First-principles data

compound & space group & case & theory & longest distance from Hf to its first shell of neighbours [Å] & strain normal to the (001) plane [%] \\
\hline
monoclinic Hf$_2$ZrSSe$_5$ & Cm & -1% biaxial strain in the (001) plane & HSE06+D3 & 2.659 & 0.265 \\